Simulation summary

When an O atom (bonded to 1 In and 4 Zn; 2.91 Å from the defect) at an O vacancy holding one H (charge -1; as H on metal; the missing O was bonded to 1 In and 3 Zn; nearest metals Zn at 2.0 Å, Zn at 2.1 Å, Zn at 2.4 Å, In at 2.5 Å and Zn at 3.1 Å) in amorphous In-Zn oxide (In:Zn = 1:3) is calculated with r2SCAN (remark: not checked against measurements; a learned potential made the glass; it may ionize in a larger cell; metals trap two of the electrons, and in HSE06 such forms are almost never as stable as charge +1; includes a lasting rearrangement of the glass; without the cell's charged background, about 0.2 eV higher per unit of positive charge; with the core hole its sign may differ), the initial-state O 1s binding-energy shift (relative to its element's mean in the defect-free film) is 0.69 eV and the initial-state O 1s binding-energy shift (relative to the same atom without the defect) is 0.36 eV.
When N occupying the oxygen site in a-InGaZnO4 (O position, pre-defect bond distances (Å): 1.86 (Ga), 2.17 (In), 2.18 (Zn), 2.19 (Zn)) is calculated with r2SCAN (remark: a learned potential made the glass; not checked against measurements, and a related check on crystals missed; one site in one model), the reaction energy of filling the O vacancy (negative if favourable) (from ½N2, charge 0 when empty and -1 when filled, Fermi level at the conduction band minimum) is 0.42 eV and the reaction energy of filling the O vacancy (negative if favourable) (from ½N2, charge +2 when empty and -1 when filled, Fermi level at the conduction band minimum) is 0.85 eV.
We ran harmonic transition-state theory on optB88-vdW//rev-vdW-DF2 on the reaction Ni(CH3CH(CH3)NC(CH3)NC(CH3)CH3)* → Ni* + CH3CH(CH3)NC(CH3)NC(CH3)CH3* on Al/Ni-terminated NiAl(110) (remark: the same calculation in rev-vdW-DF2 missed its lab check on barriers) and found that its log10 of the forward rate constant in s⁻¹ (200 °C) is 5.9, its log10 of the forward rate constant in s⁻¹ (300 °C) is 7.1, its log10 of the forward rate constant in s⁻¹ (400 °C) is 7.9 and its log10 of the backward rate constant in s⁻¹ (300 °C, per site at unit coverages) is 10.0.
When the reaction MoO2Cl2 → MoO2Cl* + Cl* at a full inhibitor layer of 1,3-dimethylimidazol-2-ylidene (bound by IMe → C5H7N2* + ½ H2; 2.6 per nm²), less one molecule per cell, on bare (110) face of molybdenum (cell footprint 1.54 nm²) is calculated with r2SCAN+rVV10 (remark: not checked against measurements; a structure isn't fully relaxed; from a constrained structure, not a true saddle; its electronic state is in doubt), the transition-state energy (relative to the separated reactants) is -4.32 eV.